With DD-r2SCAN, we obtain for the point defect Mn_i in Ge (overall spin moment 5 μB when the defect charge is +2, 4 μB when it is +1) a mass-weighted displacement ΔQ between the charge states (+2/+1) of 1.70 amu^½ Å and a largest displacement of an atom between the charge states (+2/+1) of 0.08 Å.
With scalar-relativistic CCSD(T), we obtain for an isolated Ti⁰–Hf⁰ atom pair (lowest-lying state found, unrestricted orbitals) (remark: unlike r2SCAN's) a net number of unpaired spins (1.3 Å apart) of 2, a net number of unpaired spins (1.4 Å apart) of 2, a net number of unpaired spins (1.5 Å apart) of 2 and a net number of unpaired spins (1.6 Å apart) of 2.
Calculations on the aqueous reaction CH3C(O)OOH + H16OSi10 (SMILES O[SiH]1[SiH]2[SiH2][SiH]3[SiH2][SiH]([SiH2]2)[SiH2][SiH]1[SiH2]3) → CH3COOH + H16O2Si10 (SMILES O[SiH]1O[SiH]2[SiH2][SiH]3[SiH2][SiH]([SiH2]2)[SiH2][SiH]1[SiH2]3) (non-ionized species at 1 mol·L⁻¹ in pure water, solvent not modeled explicitly) with DLPNO-CCSD(T)/CBS//B3LYP-D4 plus ωB97M-V/SMD solvation (remark: checked against only a few measurements) yield a Gibbs energy of reaction at 25 °C of -504.8 kJ/mol.
With r2SCAN+rVV10, we obtain for monoclinic (P21/c) HfO2 with Ce on 6.25% of the cation sites (clamped to the polar phase's (001) plane at +2% biaxial strain, in its own lowest orientation, one quasi-random Hf30Ce2O64 cell) a mean Born effective charge of Ce of 5.42 e, a mean Born effective charge of Hf of 5.17 e and a mean Born effective charge of O of -2.59 e.
Calculations on Re on Zr's site in monoclinic ZrO2 (space group P21/c) (net spin 3 μB at charge 0 and 2 μB at charge -1) with DD-r2SCAN + one-dimensional multiphonon theory with HSE06 coupling (remark: from an extrapolated curve; near or past the s-wave limit, so it only shows fast capture; such values missed their lab check badly, and real capture can be far faster) yield a direct multiphonon capture cross-section at 300 K (electron capture at charge 0) of 2.7e-14 cm².
With B3LYP-D4/C-PCM, we obtain for the second intermediate in the aqueous cleavage of the Si-O bond of Si(OSiH3)2F-OSiH3 (a cluster model of SiO2) by water (helped by F⁻) (3 further explicit waters, etchant at 1 mol/L, associative path; at this point: adduct) a Si-O distance (bond to the leaving group) of 1.684 Å.
With PBE0-D3(BJ)/SMD//B3LYP-D4, we obtain for the aqueous-phase hydrolysis of the In-Sb linkage by water in the In(OH)2(H2O)-SbH2 cluster representing InSb (hydrolysis in pure water, 3 additional explicit water molecules) (remark: this method missed its lab check; no saddle was found, so a constrained structure stands in for it; includes the metal's uptake of water; the metal may hold too few waters) a Gibbs energy of the second transition state relative to the separated reactants (In-Sb breaks, 25 °C) of 73.3 kJ/mol.
Calculations on the reaction O-H* + AlMe3 → O-AlMe2* + CH4 (first ligand exchange) on hydroxylated TiO2 (anatase) (001), 4.7 terminal OH/nm^2 (1.28 nm² surface cell) with rev-vdW-DF2//r2SCAN+rVV10 (remark: r2SCAN+rVV10 missed its lab check on barriers; other bonds change too) yield a reverse barrier (from the adsorbed products) of 1.29 eV.
With TASK, we obtain for an O vacancy with added H near the interface of amorphous Al2O3 on amorphous In3GaZn2O8 (0.4 Å into the amorphous Al2O3 from interface 2) (remark: one site in one model; a metastable level in HSE06; the passivant doesn't stay bonded at the defect; includes a wider rearrangement of the stack; the same calculation in HSE06 missed its lab check) a transition level above valence band of amorphous In3GaZn2O8 (+2/+1) of 0.15 eV.
With PBEsol, we obtain for Al solute atom at the [001] symmetric tilt Σ5 (310) grain boundary in face-centred cubic Ir (1 solute atom per 0.94 nm²) (remark: only its sign in r2SCAN was checked against measurements) a Rice-Wang change in the work of separation per solute atom (negative if embrittling) (solute at its most stable site on either fracture surface) of -0.83 eV.
Calculations on an O atom (bonded to 2 In, 1 Ga and 1 Zn; to 1 In, 1 Ga and 2 Zn without the defect; 2.63 Å from the defect) at interstitial H (charge -1; as a hydroxyl; nearest metals Zn at 2.4 Å, In at 2.7 Å, In at 2.8 Å, Zn at 2.9 Å and In at 2.9 Å) in underdense amorphous InGaZnO4 of density 4.75 g/cm³ with HSE06 on r2SCAN geometries (remark: such values missed their lab check; a learned potential made the glass; metals trap two of the electrons, and in HSE06 such forms are almost never as stable as charge +1; includes a lasting rearrangement of the glass) yield a quadrupole coupling C_Q of ¹⁷O of 2.16 MHz.
With HSE06-D3(BJ)//r2SCAN+rVV10, we obtain for tricarbonyl(trimethylenemethane)ruthenium adsorbed on a full inhibitor layer of acetic acid (bound by AcOH + OH* → C2H3O2* + H2O; 5.4 per nm²), less one molecule per cell, on amorphous Al2O3 with 7.2 OH per nm² (1.11 nm² cell) (remark: not checked against measurements; one patch of a glass that a learned potential made; the reference layer relaxed to a lower form; the slab has a lower form) a molecular adsorption energy (negative if bound) of -0.61 eV.
With LAK + Boltzmann transport with a constant mean free path, we obtain for β-IrSn4 (r2SCAN-relaxed structure) (remark: the same calculation in r2SCAN missed its lab check) an apparent carrier density from the size of the mean Hall coefficient at 295 K of 1.43 ×10²² cm⁻³ and a Hall mobility at 295 K per nm of mean free path of 1.88 cm²/(V s).
With rev-vdW-DF2, we obtain for the reaction Si2H6* → 2 SiH3* on Si/Ti-terminated C54-TiSi2(131) (axes a < b < c) (remark: this method missed its lab check) an activation barrier from the adsorbed reactant of 0.67 eV and an energy of the transition state relative to the gas-phase reactant of -1.04 eV.
With r2SCAN, we obtain for Cl on O's site in amorphous In-Zn oxide (In:Zn = 1:5) (at an O site originally bonded to Zn at 1.96 Å, Zn at 1.98 Å, Zn at 2.00 Å, In at 2.23 Å, Fermi level at the conduction band minimum, against ½Cl2 and ½O2) (remark: a learned potential made the glass; not checked against measurements; one site in one model) a formation energy (charge +1) of 1.16 eV.
With ωB97M(2)//PBE0-D3(BJ), we obtain for the gas-phase reaction Ba(OtBu)2 → Ba(OH)(OtBu) + Me2C=CH2 (remark: not checked against measurements) an activation enthalpy at 298 K (one step) of 257.3 kJ/mol.
With r2SCAN, we obtain for a Zn atom (neighbours O at 1.95, 2.03, 2.09, 2.09 and 2.21 Å; nearest metal Zn at 2.67 Å; 2.82 Å from the defect) at interstitial H (charge +1; as a hydroxyl; nearest metals Zn at 2.4 Å, Zn at 2.5 Å, Zn at 2.6 Å, Zn at 2.8 Å and Zn at 2.9 Å) in amorphous In-Ga-Zn-O (In:Ga:Zn = 1:3:6) (remark: not checked against measurements; a learned potential made the glass; includes a lasting rearrangement of the glass; without the cell's charged background, about 0.2 eV higher per unit of positive charge; with the core hole its sign may differ) an initial-state Zn 1s binding-energy shift (relative to its element's mean in the defect-free film) of -0.32 eV and an initial-state Zn 1s binding-energy shift (relative to the same atom without the defect) of -0.91 eV.
Calculations on a free-standing 0.76 nm thick (100) film of Rh (space group Fm-3m) (4 atomic layers, 300 K, current along [001]) with PBEsol on rescaled r2SCAN geometries (remark: not checked against measurements; functionals differ widely on its moments) yield a ballistic conductance per width of 24.7 G₀/nm, a ballistic conductance per cross-sectional area of 2.53 ×10¹⁵ S/m², a ratio to the bulk's ballistic conductance per area of 1.06 and a ratio to the bulk's conductivity (at the same constant relaxation time) of 0.689.
Calculations on the reaction O-[C4H12NSi]* + HfCl4 → O-HfCl3* + [C4H12NSi]Cl at a full inhibitor layer of bis(dimethylamino)dimethylsilane (bound by SiMe2(NMe2)2 + H* → SiC4H12N* + C2H7N; 2.1 per nm²), less one molecule per cell, on a-SiO2 slab with 4.1 surface OH per nm² (1.45 nm² supercell) with r2SCAN+rVV10 (remark: not checked against measurements; one patch of a glass that a learned potential made; the reference layer relaxed to a lower form; the slab has a lower form) yield a transition-state energy (relative to the separated reactants) of 0.68 eV, an activation barrier (from the adsorbed state) of 1.84 eV, a reaction energy (from the separated reactants to the adsorbed products) of -0.24 eV and a reaction energy (from the separated reactants to the separated products) of 0.00 eV.
With scalar-relativistic r2SCAN, we obtain for an isolated S⁰–Cs⁰ atom pair (energetically lowest electronic state obtained) a highest occupied orbital energy (0.6 Å apart) of -2.74 eV, a highest occupied orbital energy (0.7 Å apart) of -4.07 eV, a highest occupied orbital energy (0.8 Å apart) of -3.44 eV, a highest occupied orbital energy (0.9 Å apart) of -3.42 eV, a highest occupied orbital energy (1 Å apart) of -3.38 eV and a highest occupied orbital energy (1.1 Å apart) of -2.26 eV.
Calculations on the gas-phase conversion of ScCl3 to Sc(HCOO)Cl2 via protonolysis by HCOOH with release of HCl with CCSD(T)//ωB97X-D3(BJ) (remark: the same calculation in ωB97M-V missed its lab check on transition metals' reaction enthalpies) yield a reaction enthalpy at 298 K of -66.6 kJ/mol.
Calculations on the aqueous cleavage of the Si-O bond of Si(CH2SiH3)(OH)2-OSiH3 (a cluster model of a low-k film or a silane's monolayer) by F⁻ (3 extra explicit H2O, [etchant] = 1 M, associative pathway) with ωB97M-V/SMD//B3LYP-D4 (remark: this method missed its lab check) yield an electronic energy of the reactant complex relative to the separated reactants of -58.9 kJ/mol, an electronic energy of the first transition state relative to the separated reactants (Si-F forms) of -35.5 kJ/mol, an electronic energy of the intermediate relative to the separated reactants (adduct) of -46.7 kJ/mol, an electronic energy of the second transition state relative to the separated reactants (Si-O breaks) of -17.8 kJ/mol and an electronic energy of the product complex relative to the separated reactants of -37.9 kJ/mol.
Calculations on the removal of one surface atom as MoO3(g) on MoS2 monolayer with an O adatom density of 2.9 nm⁻² (1.40 nm² surface cell) with RPBE//r2SCAN+rVV10 (remark: not checked against measurements; an upper bound; its electronic state is in doubt; this coverage is unstable against its neighbours, or a lower structure was missed) yield a removal energy (at the easiest site found, with any ligands taken from the surface) of 3.20 eV.
With r2SCAN+rVV10, we obtain for the reaction [CH3O]* + Ru(PhEt)(Et-chd) → [CH3O]Ru(PhEt)* + Et-chd (Ru(PhEt)(Et-chd) = (1-ethyl-1,4-cyclohexadiene)(ethylbenzene)ruthenium) at a full inhibitor layer of trimethoxy(propyl)silane (bound by Si(nPr)(OMe)3 → SiC5H13O2* + CH3O*; 1.7 per nm²) on clean (100)-oriented TiN surface (1.78 nm² supercell) (remark: not checked against measurements; a spectator ligand has slipped on or left its metal; from a constrained structure, not a true saddle) a transition-state energy (relative to the separated reactants) of 1.72 eV.